CaCd₃O₄ in No. 65 by r2SCANh -> static dielectric constant 15.8
Mg₂NiTa₂O₈ in No. 15 by r2SCAN+U, with HSE06's ε∞ -> static dielectric constant 13.4
Ba3Sc2O6 in I4/mmm by HSE -> static dielectric constant 19.5
SrSmCoO₄ in No. 107 by r2SCAN+U -> static dielectric constant 17.5
Sr2AlNbO6 in Fm-3m by r2SCAN0 -> static dielectric constant 24.0; vs measured: static permittivity 31 (ceramic, microwave frequency)
Ag₂BiO₃ in No. 34 by r²SCAN -> static dielectric constant 21.3
Ag₂MnGeSe₄ in No. 82 by r2SCAN, with PBEsol+U's ε∞ -> static dielectric constant 12.4
GaAl4Sb5 in Imm2 by HSEsol -> static dielectric constant 11.8